{"formula": "Zn2PdMg2", "sg": "#15", "xc": "r²SCAN", "reflectance (450 nm) [%]": 66, "reflectance (550 nm) [%]": 66, "reflectance (633 nm) [%]": 75, "reflectance (650 nm) [%]": 76}